According to r2SCAN+SOC, Ta2W intermetallic (space group I4/mmm) has a formation enthalpy of -0.07 eV per atom.
At the rev-vdW-DF2 level, Sn substituting for Pt in Ca2PtNiN (space group P4/mmm) (1 in 6) (remark: doubtful: it includes the strain energy of another functional's geometry) shows a substitution energy E_sub of 0.96 eV.
According to HSEsol, Ge3Si2C (space group P3m1) has a density of electronic states g(E) within roughly 0.4 eV on either side of the Fermi level of 0.076 states/eV per atom.
According to PET-OMat-S (machine-learned potential), Ag substituting for Cd in Mg2CdZnS4 (space group I-42m) (1 in 5) has a substitution energy E_sub of 1.47 eV.
According to r²SCAN, MnFeGa intermetallic (space group I4mm) (remark: doubtful: it relaxed to a cell whose proportions differ from the given one's by over 8%) has a formation enthalpy of -0.07 eV per atom.
According to PET-MAD-S 1.6 (machine-learned potential), the (010) face of Ca2N2S (space group C2/c) (7.7 Å thick) has a surface energy γ of 0.79 J m⁻².
According to LDA, a neutral titanium-on-calcium antisite defect in calcium titanium iridium germanide CaTiIr2Ge (space group I-4m2) (25-atom supercell, elemental reference states) (remark: doubtful: it includes the strain energy of another functional's geometry) has a defect formation enthalpy ΔH_f of 1.60 eV.
At the LDA level, the (010) surface of Ca2PtP (space group Amm2) (4.3 Å film) shows a density of electronic states g(E) within roughly 0.2 eV on either side of the Fermi level of 0.645 states/eV per atom.